amorphous SiCN:H dielectric whose H atomic fraction is 21% (represented by Si₄₆N₃₂C₂₆H₂₈), one HCl molecule, at one cell's bottleneck, in a ring of 10 Si, 6 C and 4 N atoms, centred 1.77 Å from the nearest atom of the undisturbed glass, closest contact H to H 1.42 Å by transition-state theory on r2SCAN+rVV10 (remark: not checked against measurements; the glass is a bond-switching model; may hold only below about 10^2 Pa; for the intact gas, which may also react with the glass; uncertain by an order of magnitude or more; a real film may be far more permeable) => log_10 of the 25 °C dilute-gas permeability through that cell, expressed in mol s⁻¹ m⁻¹ Pa⁻¹ -30.0
substitutional Pd at the Ta site 3.3 Å below the Si-terminated TaSi₂(10-12) surface by BEEF-vdW on rescaled rev-vdW-DF2 geometries (remark: the same calculation in rev-vdW-DF2 missed its lab check on pure metals) => formation energy of substitutional Pd on the Ta site (referenced to the elemental solids) 1.52 eV, seg. energy (ref. like site at depth 4.2 Å, negative favors this site) -0.44 eV
N_O point defect close to the interface of amorphous SiO₂ on amorphous InGaZnO₄, at a depth of 0.3 Å in amorphous SiO₂ from interface 1, with 1 In, 1 Si and 1 Zn nearest neighbors by HSE06 (remark: one site in one model; its depth differs with its charge) => net spin magnetic moment in charge state +4 1 Bohr magnetons, nearest-neighbour distance of the N atom (N–O), q = +4 1.320 Å, IAO charge of the N atom, charge state +4 0.01 e, largest atomic Hirshfeld spin population, on N, charge state +4 0.58 Bohr magnetons
α-AlF₃(01-12), six-coordinated site, reaction AlH3* → Al vacancy + AlH3(g) at a top Al atom (originally bonded to 6 F), 1.92 nm² supercell by RPBE//r2SCAN+rVV10 (remark: not checked against measurements) => E_des of the etch product 2.79 eV
Si–N bond cleavage in the silicon oxynitride cluster model Si(OSiH₃)₂(NH₂)-NHSiH₃ by H₂F₃⁻ in aqueous solution, 3 additional explicit water molecules, 1 M etchant, associative mechanism by ωB97M-V/C-PCM//B3LYP-D4 (remark: this method missed its lab check; probably overstates the barrier, as another protonated group would leave first; ωB97M-V's Si-N barriers are far below those from measured etch rates) => maximum Gibbs energy rise from the reactants or any minimum to a later transition state at 25 °C 62.7 kJ/mol, log10 of the reaction rate per bond in 1/s from the Eyring equation at 25 °C with 1 M etchant 1.8
polar Pca2₁ phase of Hf₀.₇₅Zr₀.₂₅O₂ with 6.25 cat.% Ba and compensating vacancies on 3.12% of O sites, relaxed lattice parameters and positions (zero stress), one Hf₂₃Zr₇Ba₂O₆₂ SQS, no configurational averaging by PBEsol (remark: not checked against measurements) => K_VRH 184 GPa, shear modulus (Voigt–Reuss–Hill average) 95 GPa
atomic Cl on the Si-terminated C49-TiSi2(021) surface, axes a < c < b, 1.2 Cl atoms/nm², most stable site by BEEF-vdW on rescaled rev-vdW-DF2 geometries (remark: the same calculation in rev-vdW-DF2 missed its lab check on pure metals; the real surface would probably be partly covered by its own adatoms) => reaction energy of HCl(g) → Cl* + ½ H₂(g), negative if exothermic -1.27 eV
ZrSiO4 [I41/amd], N on O's site next to a vacancy of O, charge +3, atom: N with 1 O at 1.56 Å, 1 Si at 1.81 Å and 2 Zr at 2.25 to 2.38 Å, part of the defect by r2SCAN => N Bader charge q (ground state) -1.11 e
silicon, nitrogen-nickel pair (N_Si–Niᵢ), spin state with total moment 1 μB for defect charge 0 and 0 μB for defect charge -1 by HISS => mass-weighted displacement ΔQ between charge states 0 and -1 1.66 amu^½ Å, ΔR_max between charge states 0 and -1 0.11 Å
amorphous indium-zinc oxide (1:1 In:Zn), O atom (bonded to 2 In and 2 Zn; 2.88 Å from the defect) at interstitial H (charge -1; as H on metal; nearest metals Zn at 1.7 Å, In at 1.9 Å, Zn at 2.9 Å, Zn at 3.3 Å and Zn at 3.4 Å) by r2SCAN (remark: not checked against measurements; a learned potential made the glass; usually not the lowest form at this charge; includes a lasting rearrangement of the glass; without the cell's charged background, about 0.2 eV higher per unit of positive charge; with the core hole its sign may differ) => ΔE_B(O 1s, initial state) with respect to the pristine-film O average 0.34 eV, initial-state O 1s core-level shift (CLS) from the same atom's binding energy in the pristine structure -0.10 eV
Mn adatom on Au(111) by RPBE (remark: the same calculation in r2SCAN+rVV10 missed its lab check on barriers) => lowest hopping diffusion barrier 0.052 eV, exchange-mechanism migration barrier of the adatom at the surface 0.302 eV
amorphous In-Ga-Zn oxide (In:Ga:Zn = 1:4:1), O atom (bonded to 3 Ga; 2.32 Å from the defect) at interstitial H (charge +1; as a hydroxyl; nearest metals Ga at 2.4 Å, Ga at 2.4 Å, Ga at 2.7 Å, In at 3.1 Å and Ga at 3.1 Å) by LAK on r2SCAN geometries (remark: such values missed their lab check; a learned potential made the glass) => ¹⁷O quadrupole coupling C_Q (eQV_zz/h) 4.21 MHz
MgZn7Se8 [F-43m], Ti on Zn's site, an ordered alloy, on the 4b site with 4 Se neighbours at a mean 2.47 Å by DD-RSH-CAM (remark: less sure for a partly filled d or f shell; this method missed its lab check) => ε(2+/+) − E_v 0.33 eV, E_c − ε(2+/+) 2.87 eV, ε(+/0) − E_v 1.61 eV, E_c − ε(+/0) 1.59 eV
β-Si₃N₄(0001) covered with NH₂ (6.0 nm⁻²) and NH (6.0 nm⁻²), band of the less bonded N-H stretch of hydrogen-bonded NH2 bonded to Hf and Si (one mode per cell) at the reacting site after the step N-H* + HfI4 → N-HfI3* + HI, 1.5 nm² surface cell by rev-vdW-DF2 (remark: such values missed their lab check in r2SCAN+rVV10; the product may have lower forms) => harm. freq. 3298 cm^-1
dissociative electron ionisation of an isolated Cr(CO)₄(PF₃) molecule into Cr(CO)₃(PF₃)⁺, neutral CO and 2 outgoing electrons by r2SCAN-D4//ωB97X-D3(BJ) (remark: not checked against measurements; a ground state's spin is unsure) => thermochemical onset at 0 K 9.52 eV
α-quartz SiO2 [P3221], Al on Si's site next to interstitial Na, charge +1, spin 1/2, about C1 symmetry, nucleus: Si with 4 O at 1.60 to 1.62 Å, 3.57 Å from the atom with the most spin by PBEsol on HSE06 geometries (remark: HSE06, which gave the structure, may spread the hole too far) => N↑ − N↓ in the atom's Voronoi cell 0.000 electrons
hexagonal La2O3 [P-3m1], Hf on La's site next to a vacancy of La, charge -1, spin 1/2, about C1 symmetry, nucleus: Hf with 6 O at 2.07 to 2.15 Å, part of the defect, 3.37 Å from the atom with the most spin by DD-PBE0 on HSE06 geometries (remark: this charge is never the stable one; not fully relaxed) => N↑ − N↓ in the atom's Voronoi cell -0.006 electrons
amorphous In-Ga-Zn-O (In:Ga:Zn = 2:1:3), Zn atom (bonded to 4 O; 3.52 Å from the defect) at interstitial H (charge -1; as H on metal; nearest metals Zn at 1.6 Å, In at 1.9 Å, In at 3.1 Å, In at 3.3 Å and Zn at 3.5 Å) by LAK on r2SCAN geometries (remark: such values missed their lab check; a learned potential made the glass; usually not the lowest form at this charge) => QCC C_Q for Zn-67 21.5 MHz
reaction [Ce(H₂O)₈]³⁺ + C₇H₅O₂⁻ ⇌ [Ce(C₇H₅O₂)(H₂O)₇]²⁺ + H₂O in aqueous solution, ligand, in any protonation state: benzoate by ωB97M-V/C-PCM//B3LYP-D4 with no outer waters (remark: the same calculation in ωB97M-V/SMD missed its lab check) => log10 K_assoc at T = 25 °C 15.2
bare Ru(0001) surface, band of the symmetric Ru-C stretch of CH2 bonded to C and three Ru (mixed with the skeletal bend at Ru bonded to C and 9 Ru; one mode per cell) at the reacting site before the step ZnEt* → Zn* + Et* (earlier: ZnEt2 dissociates at its bond to Et), 1.0 nm² surface cell by r2SCAN+rVV10 (remark: such values missed their lab check in r2SCAN+rVV10) => harm. freq. 363 cm^-1, harmonic frequency with H replaced by D 341 cm^-1
orthorhombic nickel monosilicide [Pnma], defect pair of interstitial hydrogen and off-center carbon substituting for nickel, MnP-structured host, 96-site supercell, separation 2.28 Å, disjoint first-neighbour shells, local environment of C: 4 Si, 1 Ni and of H: 2 Ni, 1 Si by PBEsol on rescaled r2SCAN geometries (remark: not checked against measurements; may include binding to the vacancy beside C; the interaction reaches far, so further shells and periodic images may matter) => pair binding energy (positive when binding is favorable) 0.253 eV
rearranged form of hydroxylated tetragonal SrTiO3(001), SrO-ended, with OH that bridge two Sr and lattice OH, after adsorbing 3.3 HF per nm², removal of one surface atom as H2O(g), 1.21 nm² cell by HSE06//r2SCAN+rVV10 (remark: not checked against measurements; an upper bound) => energy of removal at the most favourable site found, using surface ligands where any are needed 0.85 eV
AlMe2(OiPr) adsorbed on Ge(100)-(2×1), with one Cl on each dimer atom, non-dissociative adsorption, θ = 0.78 nm⁻² by HSE06-D3//r2SCAN+rVV10 (remark: not checked against measurements; counts from the monomer, though the vapour can be largely dimers; at best metastable, as a reacted form is lower in r2SCAN+rVV10) => E_slab+ads − E_slab − E_ads,free -0.53 eV
interstitial Sb in amorphous Ta₃₉Al₁₄N₄₇, inserted into the largest voids, then relaxed, average over sites by PBEsol on r2SCAN geometries (remark: not checked against measurements; a learned potential made the glass) => solution energy with bulk antimony as the reference state 2.18 eV